Calculated properties

| compound | symmetry | functional | result |
|---|---|---|---|
| orthorhombic Os5Ir | Amm2 | HSE | calculated energy gap 0.00 eV |
| tetragonal NiAl7 | I4/mmm | optB86b-vdW | calculated energy gap 0.00 eV |
| trigonal W3TiC2Ge2 | P3m1 | HSE | electronic DOS in a window of about ±0.2 eV centered on the Fermi energy 0.308 states/eV per atom; Voigt–Reuss–Hill shear modulus 103.4 GPa; polycrystalline Young's modulus (Hill) 270.6 GPa; elastic stiffness c11 332.6 GPa; elastic stiffness c12 174.9 GPa; elastic stiffness c13 193.7 GPa |
| PbTi2SnO6 | Fm-3m | HSE | formation energy per atom -2.32 eV/atom |